## 2D heterostructure BN/SnSe
r2SCAN+rVV10 with HSE06 band edges results
conduction band discontinuity ΔE_c (positive if higher in BN): 2.04 eV